compound & symmetry & system & theory & mean density of states in a window of roughly ±0.4 eV centred on E$_F$ [states/eV per atom] & DOS spin polarization near E$_F$ [%] & net spin magnetic moment per cell [μ_B] & maximum site-projected spin moment [μ_B] \\
\hline
Heusler MnCo$_2$Si & Fm$\bar{3}$m & cadmium substitutional on manganese, doped with 25% cadmium & DFT (r2SCAN) & 0.465 & 27.38 & 15.11 & 3.050 \\